Calculated properties

Q: What does PBEsol give for Hf3In (Fmmm) (remark: doubtful: the average over energy may be far from the value at the Fermi level itself, and can even change the other way)?
A: The average DOS within approximately ±0.4 eV of the Fermi level is 0.825 states/eV per atom.

Q: What does HSE06 give for NbW4Mo intermetallic (Amm2)?
A: The average DOS within approximately ±0.4 eV of the Fermi level is 0.346 states/eV per atom.

Task: estimate the PBEsol result for Nb6As5P (P-62m) (in the unit cell of Mo6As5P).
Answer: average DOS within approximately ±0.4 eV of the Fermi level 0.298 states/eV per atom

Task: estimate the SG4 result for Sn3Si2Ge4C3 (Cm).
Answer: average DOS within approximately ±0.4 eV of the Fermi level 0.087 states/eV per atom and SnGe2C–SnSi2C mixing energy (R3m endmembers as reference) -35.06 meV/atom

Q: What does PBEsol give for the niobium chromium carbide NbCrC2 (P4/mmm)?
A: The average DOS within approximately ±0.4 eV of the Fermi level is 0.625 states/eV per atom, the spin polarization near the Fermi level is 37.92 %, the largest normal-mode wavenumber at the simulation cell's Brillouin-zone center is 669.6 cm^-1, the largest atomic spin magnetic moment is 1.646 μ_B and the NbC–CrC mixing energy (Fm-3m endmembers as reference) is 125.1 meV/atom.

Q: What does r2SCAN give for the tantalum silicide Ta3Si2 (P4/mbm)?
A: The average DOS within approximately ±0.4 eV of the Fermi level is 0.484 states/eV per atom and the largest normal-mode wavenumber at the simulation cell's Brillouin-zone center is 482.4 cm^-1.

Task: estimate the PBEsol result for SnSi7C2Ge6 (Imm2).
Answer: average DOS within approximately ±0.4 eV of the Fermi level 0.228 states/eV per atom

Task: estimate the r2SCAN result for Mg4ZnCd3Al4 intermetallic (P-43m).
Answer: average DOS within approximately ±0.4 eV of the Fermi level 0.345 states/eV per atom